Calculated properties

HfO2 (amorphous, 6.7 surface OH per nm²), O atom (bonded to H and C, and to Hf of the surface) of intact adsorbed EtOH, 0.84 nm⁻² coverage
functional: r2SCAN ΔSCF on r2SCAN+rVV10 geometries
remark: its lab check passed, but had no case like this; one small patch, and a learned potential made the glass
O 1s core ionization energy (relative to the vacuum level of the surface with no adsorbate, calibrated using one experimental peak): 538.05 eV
O 1s BE shift from the substrate signal: 3.70 eV
initial-state contribution to the O 1s core-level shift relative to the substrate peak: 2.22 eV
ΔBE_final(O 1s) vs. substrate peak: 1.48 eV